Calculated properties

formula & symmetry & system & theory & remark & result \\
\hline
PtS6Sn2 & C2/m, no. 12 & -1.5% (001) biaxial strain, out-of-plane dimension fixed & r²SCAN+D3(BJ) & - & energy relative to the unstrained cell 3.953 meV/atom; mean in-plane stress, positive in tension -1.913 GPa \\
ordered Mg0.8Zn0.2Se0.2Te0.8 & Cm, no. 8 & (001) biaxial strain, ε = +0.75% & SevenNet-l3i5+D3(BJ) (machine-learned potential) & - & energy relative to the unstrained cell 0.544 meV/atom; mean in-plane stress, positive in tension 0.378 GPa \\
P2-CoNaO2 & P63/mmc, no. 194 & under +4.5% shear between [1-100] and [0001] & DFT (r2SCAN) & - & energy relative to the unstrained cell 4.191 meV/atom; shear stress 2.994 GPa \\
ordered Ga0.25Al0.75P & Pmm2, no. 25 & +1.5% (100) biaxial strain, out-of-plane dimension fixed & SevenNet-0+D3(BJ) (machine-learned potential) & - & energy relative to the unstrained cell 5.455 meV/atom; mean in-plane stress, positive in tension 2.799 GPa \\
In2MgN4Si & I-42m, no. 121 & (001) biaxial strain, ε = +0.8% & MACE-MPA-0+D3(BJ) (machine-learned potential) & - & energy relative to the unstrained cell 0.817 meV/atom; mean in-plane stress, positive in tension 1.253 GPa \\
Hf4MgC2As & P-6m2 & +0.8% uniaxial strain along [0001] & SevenNet-l3i5 (machine-learned potential) & - & energy relative to the unstrained cell 0.307 meV/atom; uniaxial stress, positive in tension 0.715 GPa \\
L12 Rh3V & - & (111) biaxial strain, ε = +2.4% & CHGNet 0.3.0 (machine-learned potential) & - & energy relative to the unstrained cell 13.73 meV/atom; mean in-plane stress, positive in tension 6.096 GPa \\
CdGeMg2S4 & Cm, no. 8 & (001) biaxial strain, ε = +3% & vdW-DF-C09 & doubtful & energy relative to the unstrained cell 16.44 meV/atom; mean in-plane stress, positive in tension 4.347 GPa \\
paramelaconite (Cu4O3) & - & +1.5% strain applied along the [100] axis & MACE-MPA-0 (machine-learned potential) & - & energy relative to the unstrained cell 0.743 meV/atom; uniaxial stress, positive in tension 1.294 GPa \\
Ba2CdN2 & I4/mmm, no. 139 & +1% [110] uniaxial strain, lateral dimensions fixed & MACE-MPA-0 (machine-learned potential) & - & energy relative to the unstrained cell 0.456 meV/atom; uniaxial stress, positive in tension 0.589 GPa \\
NbO & Pm-3m, no. 221 & under +6.75% shear between [001] and [110] & PET-MAD-S 1.6 (machine-learned potential) & - & energy relative to the unstrained cell 15.08 meV/atom; shear stress 5.772 GPa \\
tetradymite-type Sb2SeTe2 & R-3m & +3.6% shear strain between [1-100] and [0001] & r²SCAN+D3(BJ) & - & energy relative to the unstrained cell 1.905 meV/atom; shear stress 0.491 GPa \\
N2TiV & C2/m, no. 12 & +1.5% strain applied along the [001] axis & CHGNet 0.3.0 (machine-learned potential) & - & energy relative to the unstrained cell 0.789 meV/atom; uniaxial stress, positive in tension 1.841 GPa \\
BiNbO4 & Cmc21, no. 36 & -2% strain applied along the [100] axis & PET-OMat-S (machine-learned potential) & - & energy relative to the unstrained cell 4.329 meV/atom; uniaxial stress, positive in tension -4.504 GPa \\
InSnBi & Pnma & +0.5% biaxial strain in the (010) plane & MACE-MPA-0 (machine-learned potential) & - & energy relative to the unstrained cell 0.261 meV/atom; mean in-plane stress, positive in tension 0.280 GPa \\
Al2Fe3Si & P-3m1, no. 164 & +2% (0001) biaxial strain, out-of-plane dimension fixed & SevenNet-l3i5 (machine-learned potential) & - & energy relative to the unstrained cell 14.83 meV/atom; mean in-plane stress, positive in tension 10.03 GPa \\